bare (111) slab of bixbyite-phase Y2O3, surface Y atom (bonded to 6 O; 1.0 Å below the surface's top heavy atom; one of 4 alike) / PBEsol ΔSCF on r2SCAN+rVV10 geometries (remark: its lab check passed, but had no case like this; its calibration, in a metal, may not carry over; less sure for a transition metal in a compound) / core-level Y 3d5/2 binding energy (from the vacuum level, calibrated to one measured line) 160.34 eV